Simulation summary

Crystal, Symmetry, Theory, Formation energy per atom [eV atom⁻¹]
Ag2InAlSSe3, P1, PBEsol, -0.5